{"compound": "bare monoclinic ZrO2(-111)", "system": "C atom (bonded to O and Co) of intact adsorbed CoCp(CO)2, coverage 0.75 per nm²", "method": "r²SCAN ΔSCF on r²SCAN+rVV10 geometries", "remark": "its lab check passed, but had no case like this; less sure, as electrons probably drifted into a level that the hole pulls down", "C 1s binding energy (referenced to the vacuum level of the adsorbate-free surface, calibrated to one measured line) [eV]": 291.42}
{"compound": "clean Ti(0001)", "system": "ordered monolayer of the thiol C18H38S (R-SH → RS* + ½ H2, R = octadecyl), 5.39 molecules per nm², 2 per cell", "method": "rev-vdW-DF2", "remark": "r2SCAN+rVV10's magnetism here may be an artefact; without spin, though the layer may be magnetic", "total number of gauche linkages in the tails [per cell]": 0, "average number of bonds between adsorbate and surface, N_b [per molecule]": 4, "mean bond length between adsorbate S and surface Ti [Å]": 2.54}
{"compound": "ZrSiO4", "space_group": "I41/amd", "system": "Ge on Zr's site, with the pure elements as reservoirs", "method": "r²SCAN with HSE06 band edges", "remark": "not checked against measurements", "defect formation enthalpy with the Fermi energy at midgap [eV]": 8.93, "equilibrium charge state for a mid-gap Fermi level [e]": 0.00}
{"compound": "interstitial hydrogen near the interfaces of a ZrO2/SiO2 bilayer dielectric on Si(001)", "system": "0.7 Å into the amorphous SiO2 from interface 1, the upper (001) face of Si against SiO2, bonded to 2 Si at charge +1, bonded to 1 Zr at charge -1", "method": "HSE06", "remark": "one site in one model; its rebonding leaves an atom further out short of a bond", "net magnetic moment (spin only) in charge state 0 [Bohr magnetons]": 1, "H–Si bond length, the shortest bond of the H atom, in charge state 0 [Å]": 1.482, "IAO charge of the H atom, charge state 0 [e]": -0.18, "max. Hirshfeld spin per atom (Si, q = 0) [Bohr magnetons]": 0.51}